Calculated properties

- SiC (F-43m), P on Si's site at the coherent twin boundary on (111), a rotation twin, charge +1: r2SCAN Bader charge on P at the site closest to the fault plane 2.46 e, nearest-neighbour distance of P at the site closest to the fault plane 1.824 Å, phosphorus Bader net charge away from the fault (bulk-like site) 2.50 e, nearest-neighbor distance of P far from the fault 1.823 Å